First-principles data

We ran r2SCAN+rVV10 on a Rh atom occupying a Ge lattice site (Rh_Ge) in Ge4SeS3 (P-1) (an ordered alloy, on the 2i site with 2 S + 1 Se neighbours at a mean 2.48 Å) and found that its Q_Bader(Rh), q = +1 is 0.36 e, its Q_Bader(Rh), q = 0 is 0.30 e, its Q_Bader(Rh), q = -2 is -0.01 e and its Q_Bader(Rh), q = -3 is -0.13 e.
We ran r2SCAN+rVV10 on a Rh atom occupying a Zn lattice site (Rh_Zn) in zinc telluride (ZnTe) and found that its Q_Bader(Rh), q = 0 is 0.07 e, its Q_Bader(Rh), q = -1 is -0.08 e and its Q_Bader(Rh), q = -2 is -0.33 e.